Within DFT (r2SCAN), an O atom (bonded to 2 In and 1 Zn; 3.60 Å from the defect) at an O vacancy holding one H (charge +1; as H on metal; the missing O was bonded to 1 In, 1 Ga and 2 Zn; nearest metals Zn at 1.7 Å, Zn at 1.9 Å, Ga at 2.2 Å, In at 2.5 Å and Zn at 3.1 Å) in amorphous InGaZnO4 of low density (4.75 g/cm³) (remark: not checked against measurements; a learned potential made the glass; without the cell's charged background, about 0.2 eV higher per unit of positive charge; with the core hole its sign may differ) is found to have an O 1s XPS binding energy shift (initial-state approximation) referenced to the mean of all O sites in the defect-free film of -0.08 eV and an initial-state chemical shift of the O 1s XPS binding energy from the same atom's defect-free value of 0.03 eV.